First-principles data

* LaMnSbO6 (space group P312, trigonal), -1% (10-10) biaxial strain: DFT (PBEsol) net spin moment 0.33 Bohr magnetons per atom
* KMg4Sb3 (space group R-3m, rhombohedral), +3% (0001) biaxial strain: HSE06 hybrid DFT calculated smallest valence-to-conduction band gap at the same k-point 1.066 eV, energy difference ΔE with respect to the unstrained lattice 13.88 meV per atom, average of the two in-plane principal stresses (tension taken as positive) 2.297 GPa
* NbNi2Cu (space group P4/mmm), on the lattice of NbIr2Cu: WC net spin moment 0.42 Bohr magnetons per atom
* Ir2Cu2Ni (space group R-3m, rhombohedral), lattice fixed to that of Ir2Cu2Pd: HSE06 hybrid DFT density of states within about 0.2 eV of the Fermi energy 0.486 states/eV per atom, spin polarization ratio near the Fermi energy 4.18 %, largest single-site spin moment (m_max) 1.157 μB
* Sn4TiS4Se6 (space group P3m1, trigonal): r2SCAN+D3(BJ) (remark: doubtful) CBM effective mass 0.38 mₑ
* ordered Mg0.75Zn0.25O (space group P-6m2, hexagonal), pressure: 1.5 GPa: DFT (PBEsol) atomic volume 11.0 A^3/atom
* RuPtAl2 (space group Pmmm, orthorhombic): r2SCAN+SOC density of states within about 0.2 eV of the Fermi energy 0.206 states/eV per atom, mean magnitude of the group velocity on the Fermi surface 7.562 10⁵ m/s
* LaFe2C2 (space group I4/mmm), +3% biaxial strain in the (001) plane: MACE-MPA-0 (machine-learned potential) energy difference ΔE with respect to the unstrained lattice 15.07 meV per atom, average of the two in-plane principal stresses (tension taken as positive) 6.818 GPa
* In8PAs5Sb2 (space group R3m, rhombohedral): DFT (PBEsol) bulk modulus K 52 GPa
* CdZn2SSe2 (space group Cm, monoclinic): HSEsol calculated bandgap energy 1.97 eV
* yavapaiite-type BaGeP2O8 (space group C2/m, monoclinic): vdW-DF-cx calculated bandgap energy 3.97 eV
* WSi3C4 (space group Amm2, orthorhombic), (001)-plane biaxial strain: -4.5%, cell clamped out of plane: GFN1-xTB (tight binding) lowest zone-center optical phonon frequency (negative if imaginary) 117.2 1/cm
* BaPtZnGe2 (space group I-4m2): r2SCAN meta-GGA heat of formation -0.59 eV/atom
* MgLaY (space group I4mm, tetragonal), [110]–[001] shear strain: +3.38%: DFT (PBEsol) lowest zone-center optical phonon frequency (negative if imaginary) 60.02 1/cm
* CrS2 (space group Pa-3, cubic): r2SCAN meta-GGA density of states within about 0.4 eV of the Fermi energy 0.145 states/eV per atom, spin polarization ratio near the Fermi energy 21.41 %, largest single-site spin moment (m_max) 2.658 μB
* In2B3N5 (space group I-4m2, tetragonal), pressure: 2 GPa: DFT (PBEsol) lowest zone-center optical phonon frequency (negative if imaginary) 36.99 1/cm